r2SCAN run on Fe6AlSi (space group P4/mmm) finished: field gradient Vzz (Al) = 0.02 ×10²¹ V/m², field gradient Vzz (Si) = -0.03 ×10²¹ V/m²
r2SCAN+rVV10 run on K3NpSb2Se6 (space group C2/m, #12) finished: field gradient Vzz (Sb) = -2.21 ×10²¹ V/m², field gradient's asymmetry (Sb) = 0.00, quadrupole coupling size (Sb) = 29.0 MHz, highest NQR line (Sb) = 8.71 MHz
r2SCAN+U run on Sr6CuRu2O12 (space group C2/m) finished: field gradient Vzz (Cu) = 19.8 ×10²¹ V/m², field gradient's asymmetry (Cu) = 0.00, quadrupole coupling size (Cu) = 105 MHz, highest NQR line (Cu) = 52.7 MHz, field gradient Vzz (Ru) = -0.68 ×10²¹ V/m², field gradient's asymmetry (Ru) = 0.92
r2SCAN run on NiPt12Ga3 (space group P4/mmm) finished: field gradient Vzz (Ni) = 6.66 ×10²¹ V/m², field gradient's asymmetry (Ni) = 0.00, quadrupole coupling size (Ni) = 26.1 MHz, highest NQR line (Ni) = 13.0 MHz
r2SCAN run on SrNiSnAs (space group Cmcm, #63) finished: field gradient Vzz (Sr) = 2.19 ×10²¹ V/m², field gradient's asymmetry (Sr) = 0.54, quadrupole coupling size (Sr) = 16.1 MHz, highest NQR line (Sr) = 2.63 MHz, field gradient Vzz (Ni) = -1.28 ×10²¹ V/m², field gradient's asymmetry (Ni) = 0.42
r2SCAN run on La3Sc2Sn3 (space group P6_3/mcm, #193) finished: field gradient Vzz (La) = -9.57 ×10²¹ V/m², field gradient's asymmetry (La) = 0.47, quadrupole coupling size (La) = 47.7 MHz, highest NQR line (La) = 9.98 MHz, field gradient Vzz (Sc) = -0.36 ×10²¹ V/m², field gradient's asymmetry (Sc) = 0.00
r2SCAN run on TiGaAl2 (space group I4/mmm, #139) finished: field gradient Vzz (Ti) = -2.87 ×10²¹ V/m², field gradient's asymmetry (Ti) = 0.00, quadrupole coupling size (Ti) = 17.2 MHz, highest NQR line (Ti) = 3.68 MHz, field gradient Vzz (Ga) = 9.98 ×10²¹ V/m², field gradient's asymmetry (Ga) = 0.00
r2SCAN+U run on Ba2FePtO6 (space group Fm-3m, #225) finished: field gradient Vzz (Ba) = 0.00 ×10²¹ V/m², field gradient Vzz (Fe) = 0.00 ×10²¹ V/m², field gradient Vzz (Pt) = 0.00 ×10²¹ V/m², field gradient Vzz (O) = 13.4 ×10²¹ V/m², field gradient's asymmetry (O) = 0.00, quadrupole coupling size (O) = 8.32 MHz
r2SCAN run on Ni2RhSe4 (space group Imma, #74) finished: field gradient Vzz (Rh) = -3.77 ×10²¹ V/m², field gradient's asymmetry (Rh) = 0.13
r2SCAN run on MoPt12In3 (space group P4/mmm, #123) finished: field gradient Vzz (Mo) = -0.62 ×10²¹ V/m², field gradient's asymmetry (Mo) = 0.00, quadrupole coupling size (Mo) = 0.329 MHz, highest NQR line (Mo) = 0.099 MHz
r2SCAN run on La3RhIn2Al3 (space group P-62m, #189) finished: field gradient Vzz (In) = -17.2 ×10²¹ V/m², field gradient's asymmetry (In) = 0.00, quadrupole coupling size (In) = 322 MHz, highest NQR line (In) = 53.6 MHz, field gradient Vzz (Al) = -1.43 ×10²¹ V/m², field gradient's asymmetry (Al) = 0.55
r2SCAN run on HoCo2In (space group Pmma, #51) finished: field gradient Vzz (In) = 5.03 ×10²¹ V/m², field gradient's asymmetry (In) = 0.25, quadrupole coupling size (In) = 93.9 MHz, highest NQR line (In) = 15.6 MHz
r2SCAN run on YPd3Ge2 (space group P6_3/mmc, #194) finished: field gradient Vzz (Y) = -2.45 ×10²¹ V/m², field gradient's asymmetry (Y) = 0.00, field gradient Vzz (Ge) = 5.32 ×10²¹ V/m², field gradient's asymmetry (Ge) = 0.00, quadrupole coupling size (Ge) = 25.2 MHz, highest NQR line (Ge) = 4.20 MHz
r2SCAN+rVV10 run on CaCuScTe3 (space group Pnma) finished: field gradient Vzz (Ca) = 1.38 ×10²¹ V/m², field gradient's asymmetry (Ca) = 0.78, quadrupole coupling size (Ca) = 1.36 MHz, highest NQR line (Ca) = 0.273 MHz, field gradient Vzz (Cu) = 0.72 ×10²¹ V/m², field gradient's asymmetry (Cu) = 0.51
r2SCAN+rVV10 run on SrCaSb2As2 (space group Pm, #6) finished: field gradient Vzz (Sr) = -0.75 ×10²¹ V/m², field gradient's asymmetry (Sr) = 0.67, quadrupole coupling size (Sr) = 5.57 MHz, highest NQR line (Sr) = 0.893 MHz, field gradient Vzz (Ca) = -0.44 ×10²¹ V/m², field gradient's asymmetry (Ca) = 0.89
r2SCAN run on Sc2PtSn (space group P2_1/m, #11) finished: field gradient Vzz (Sn) = 12.4 ×10²¹ V/m², field gradient's asymmetry (Sn) = 0.19